DFT results

| Compound | Symmetry | Case | Theory | Remark | Result |
|---|---|---|---|---|---|
| MgAlGaSnAs4 | I-4 | - | r2SCAN | - | hole effective mass mh* harmonically averaged over directions 0.203 m₀; G_VRH 33.50 GPa; isotropic Young's modulus in the Voigt–Reuss–Hill (VRH) scheme 85.43 GPa; MgGa2SnAs4–MgAl2SnAs4 mixing energy (I-42m endmembers as reference) 1.310 meV per atom; Poisson's ratio (Hill) 0.275; longitudinal wave velocity of the polycrystalline aggregate 4.918 km s⁻¹ |
| ordered Hg0.6Zn0.4Te | Imm2 | - | r2SCAN | doubtful: the gap is so narrow that the bands may be inverted | hole effective mass mh* harmonically averaged over directions 0.064 m₀ |
| Pb4SnSTe4 | Cm | - | HSE06 | doubtful | hole effective mass mh* harmonically averaged over directions 0.094 m₀ |
| LiRhS2 | P-3m1 | - | PBEsol | - | hole effective mass mh* harmonically averaged over directions 1.155 m₀; G_VRH 40.84 GPa; isotropic Young's modulus in the Voigt–Reuss–Hill (VRH) scheme 103.9 GPa; elastic tensor component C11 173.3 GPa; elastic tensor component C12 62.73 GPa |
| IrPTe | P213 | - | LDA | - | hole effective mass mh* harmonically averaged over directions 0.336 m₀ |
| Ag2HgSI2 | Cmc21 | - | PBEsol | doubtful: two programs disagree under PBEsol | hole effective mass mh* harmonically averaged over directions 1.330 m₀ |
| Rb2OsO2F4 | C2/m | - | LDA | doubtful | hole effective mass mh* harmonically averaged over directions 7.944 m₀ |
| Sr4SbAsBr2 | I-4m2 | - | r2SCAN | - | hole effective mass mh* harmonically averaged over directions 0.567 m₀; G_VRH 18.44 GPa; isotropic Young's modulus in the Voigt–Reuss–Hill (VRH) scheme 45.40 GPa; Sr2SbBr–Sr2AsBr mixing energy (I41/amd endmembers as reference) 7.503 meV per atom; Poisson's ratio (Hill) 0.231; longitudinal wave velocity of the polycrystalline aggregate 3.537 km s⁻¹ |
| NaSr2Pb2B3N6 | Fmmm | - | HISS | - | hole effective mass mh* harmonically averaged over directions 0.501 m₀; G_VRH 44.09 GPa; isotropic Young's modulus in the Voigt–Reuss–Hill (VRH) scheme 112.5 GPa; Poisson's ratio (Hill) 0.276; longitudinal wave velocity of the polycrystalline aggregate 5.014 km s⁻¹; transverse elastic wave velocity in the polycrystal 2.788 km s⁻¹ |
| Na2InGaS4 | I-4 | - | PBEsol+D3 | - | hole effective mass mh* harmonically averaged over directions 0.646 m₀ |
| Al5P2As2Sb | R3m | - | r2SCAN | - | hole effective mass mh* harmonically averaged over directions 0.295 m₀ |
| Ag2SnS2Se | Cmc21 | - | r2SCAN | - | hole effective mass mh* harmonically averaged over directions 0.242 m₀ |
| H6InGaN2F6 | Cm | - | r2SCAN | doubtful | hole effective mass mh* harmonically averaged over directions 4.303 m₀ |
| Ca2Al3GaB4O14 | R3 | - | BEEF-vdW | doubtful | hole effective mass mh* harmonically averaged over directions 5.854 m₀ |
| BiRhBr6 | C2 | 2D form, 1L | rVV10 | doubtful | hole effective mass mh* harmonically averaged over directions 4.198 m₀ |
| Co8P8Te5Se3 | P1 | - | r²SCAN+rVV10 | - | hole effective mass mh* harmonically averaged over directions 0.482 m₀; CoPSe–CoPTe mixing energy (Pbca endmembers as reference) 20.55 meV per atom |